First-principles data

At the r²SCAN level, a neutral K vacancy in K2PtF6 [P-3] (27-atom cell, from the pure elements) (remark: doubtful: it includes the strain energy of another functional's geometry) shows an energy of formation of 6.24 eV.
At the DFT-LDA level, the neutral Zr_{Sn} defect in Al1 Sn1 Zr6 [No. 200] (32-atom supercell, referenced to the pure elements) (remark: doubtful: it includes the strain energy of another functional's geometry) shows an energy of formation of 1.38 eV.
According to GGA-PBEsol, a neutral P-on-As antisite (site 1 of 2) in Ga2PAs [R3m] (32-atom cell, from the pure elements) has an energy of formation of -0.20 eV.
According to GGA-PBEsol, the neutral Ga_{Al} defect in ordered EuGa0.5Al1.5 [No. 166] (24-atom supercell, referenced to the pure elements) has an energy of formation of -0.21 eV.
At the PET-OMat-S (machine-learned potential) level, a neutral Mg vacancy (site 3 of 3) in MgZnSe2 [P3m1] (36-atom cell, from the pure elements) shows an energy of formation of 4.47 eV.
At the SevenNet-0 (machine-learned potential) level, the neutral Cu_{i} defect in Ga2 S2 Te1 [No. 109] (30-atom supercell, referenced to the pure elements) shows an energy of formation of 0.12 eV.
According to GGA-PBEsol, a neutral Sn vacancy (next to 6 Se) in Sn3SSe2 [P-3m1] (24-atom cell, from the pure elements) (remark: doubtful) has an energy of formation of 1.00 eV.
At the DFT-LDA level, the neutral V_{Ta} defect in Al1 C1 Ta1 Ti1 [No. 164] (32-atom supercell, referenced to the pure elements) (remark: doubtful: it includes the strain energy of another functional's geometry) shows an energy of formation of 4.26 eV.
At the DFT-LDA level, the neutral V_{As} defect (site 2 of 2) in As6 In7 P1 [No. 146] (28-atom supercell, referenced to the pure elements) (remark: doubtful: it includes the strain energy of another functional's geometry) shows an energy of formation of 2.83 eV.
According to DFT-LDA, a neutral Zr-on-Hf antisite in HfZrO4 [P-4m2] (24-atom cell, from the pure elements) (remark: doubtful: it includes the strain energy of another functional's geometry) has an energy of formation of -0.04 eV.
At the SevenNet-l3i5 (machine-learned potential) level, the neutral H_{i} defect in Mg1 O1 [No. 225] (O-rich limit, 32-atom supercell) shows an energy of formation of 3.36 eV.
According to DFT-LDA, the neutral V_{Te} defect (site 2 of 4) in ordered W0.25Mo0.75Te2 [No. 187] (36-atom supercell, referenced to the pure elements) (remark: doubtful: it includes the strain energy of another functional's geometry) has an energy of formation of 2.75 eV.